compound	symmetry	case	method	remark	result
the aqueous equilibrium [VO2(H2O)4]⁺ + C6H8O7 ⇌ [VO(C6H7O7)(OH)(H2O)]⁺ + 3 H2O	-	ligand, in any protonation state: citrate	ωB97M-V/C-PCM//B3LYP-D4 with no outer waters	not checked against measurements, and ωB97M-V/SMD's mean absolute error on binding constants is 8.1 log units	log K at 25 °C 4.0
bixbyite indium oxide	-	Rh_In, minimum-energy configuration at every charge state	HSE06	the supercell may bias an open shell's anisotropy; not checked against measurements	P_min (q = +1, EF at VBM), lowest principal value of the elastic dipole tensor Pij (P > 0 for expansion) -8.3 eV; P2 (principal elastic dipole components ordered P1 ≤ P2 ≤ P3, positive = expansive), q = +1, EF = E_VBM -7.2 eV; P1 in the +1 charge state for EF = Ev (elastic dipole principal values ordered P1 ≥ P2 ≥ P3, positive for dilatation of the crystal) -6.0 eV
amorphous mixed oxide of indium, gallium and zinc in the atomic proportions 2:1:1	-	Zn atom (bonded to 4 O; 2.55 Å from the defect) at an O vacancy (charge +2; the missing O was bonded to 3 In and 1 Zn; nearest metals In at 2.1 Å, In at 2.4 Å, Zn at 2.5 Å, In at 2.8 Å and Zn at 3.1 Å)	r2SCAN	such values missed their lab check; a learned potential made the glass; includes a lasting rearrangement of the glass	⁶⁷Zn quadrupole coupling constant (C_Q) -22.0 MHz; electric-field-gradient (EFG) asymmetry η 0.58
interstitial H near the interface between nitrided SiO2 and the polar faces of 4H-SiC	-	in amorphous SiO2, 1.2 Å from interface 2 (nitrided SiO2 on C-face 4H-SiC(000-1)), bonded to 1 N for q = +1 and 1 C for q = -1	HSE06	one site in one model; the H stays a proton, with its electrons on the stack's own atoms	integrated spin density in charge state 0 1 μ_B; shortest interatomic distance from the H atom to a bonded neighbour, O, charge state 0 0.964 Å; q_IAO(H), charge state 0 0.40 e; max. Hirshfeld spin per atom (C, q = 0) 0.59 μ_B
t-HfO2 (110) slab in vacuum (P42/nmc, 6 cation layers)	-	indexing cell 3.6 Å × 3.6 Å × 5.2 Å, O-to-NH substitution density of 1 per 26 Å² per side	HSE06 on r2SCAN+rVV10 geometries	not checked against measurements; the film left that phase as it relaxed, and what it became depends on the search; the bare film was held to its symmetry	substitution energy relative to the clean slab, per O replaced by NH, with NH3 as reactant and H2O as by-product (negative if exothermic) 0.017 eV
low-density amorphous InGaZnO4 (4.75 g/cm³)	-	O atom (bonded to 3 In and 1 Zn; 3.87 Å from the defect) at an O vacancy (charge 0; the missing O was bonded to 2 In and 1 Ga; nearest metals Ga at 1.4 Å, In at 1.7 Å, In at 2.3 Å, Ga at 3.3 Å and Zn at 3.8 Å)	HSE06 on r2SCAN geometries	such values missed their lab check; a learned potential made the glass	oxygen-17 quadrupolar coupling C_Q -1.00 MHz
indium- and phosphorus-doped TiO2 anatase (1 In and 1 P in place of titanium in 8 formula units)	-	most stable of the configurations considered, cell and ions relaxed without stress, Cm (No. 8), a ≤ b along the ideal anatase axes	LDA	the same calculation in PBEsol on the r2SCAN+rVV10 structure missed its lab check	high-frequency dielectric constant along a 6.23; relative permittivity at optical frequencies for E ∥ b 5.72; high-frequency relative permittivity parallel to the c axis 5.32
Si(001)-(2×1):H at an in-plane strain of +3.0%	-	reaction H* + H* → H2(g) (recombinative desorption) with one atom from each of two neighbouring top atoms that aren't dimerised (SiH-H and SiH-H), 2.51 nm² simulation cell	transition-state theory on RPBE//r2SCAN+rVV10	r2SCAN+rVV10 missed its lab check on barriers; a lower path may exist	log10 k (k in s⁻¹) at 400 °C -3.7; log10 k (k in s⁻¹) at 600 °C 0.7; log10 k (k in s⁻¹) at 800 °C 3.5; log10 k (k in s⁻¹) at 1000 °C 5.4
amorphous Ga2O3	-	O atom (bonded to 3 Ga; 3.85 Å from the defect) at an O vacancy (charge 0; the missing O was bonded to 3 Ga; nearest metals Ga at 1.7 Å, Ga at 1.9 Å, Ga at 3.1 Å, Ga at 3.2 Å and Ga at 3.7 Å)	r2SCAN	not checked against measurements; a learned potential made the glass; includes a lasting rearrangement of the glass; with the core hole its sign may differ	O 1s XPS binding energy shift (initial-state approximation) referenced to the mean of all O sites in the defect-free film 0.65 eV; O 1s binding energy shift in the initial-state approximation, relative to the same atom without the defect 0.09 eV
O-terminated TiN(111) with 1 ML O on the sites of the next N layer and H on 1/3 of the O atoms	-	reaction O-H* + Mo(NMe2)4 → O-Mo(NMe2)3* + HNMe2 (Mo(NMe2)4 = tetrakis(dimethylamido)molybdenum), 0.93 nm² periodic slab model	rev-vdW-DF2//r2SCAN+rVV10	r2SCAN+rVV10 missed its lab check on barriers; a lower, reacted state exists; from a constrained structure, not a true saddle	activation barrier relative to the adsorbed state 0.17 eV
amorphous mixed oxide of indium, gallium and zinc in the atomic proportions 5:1:3	-	O atom (neighbours Ga at 1.87 Å (which has 4 O), Zn at 1.98 Å (4 O), In at 2.14 Å (5 O), Zn at 2.31 Å (4 O)), defect-free, melt-quenched sample 4, broadened by 1 eV, energy scale aligned to the experimental peak of ZnO	r2SCAN with a full core hole	not checked against measurements; a learned potential made the glass	maximum cross-section σ_max of the 1st of 2 O K-edge absorption peaks 1.35 Mb; X-ray absorption cross-section σ at the 2nd of 2 O K-edge peaks 0.40 Mb
hexagonal La2O3	P-3m1	Al on La's site next to interstitial H, in its lowest form at each charge	r2SCAN	not checked against measurements	P_min (q = +1, EF at VBM), lowest principal value of the elastic dipole tensor Pij (P > 0 for expansion) -10.5 eV; P2 (principal elastic dipole components ordered P1 ≤ P2 ≤ P3, positive = expansive), q = +1, EF = E_VBM -8.1 eV; P1 in the +1 charge state for EF = Ev (elastic dipole principal values ordered P1 ≥ P2 ≥ P3, positive for dilatation of the crystal) 4.0 eV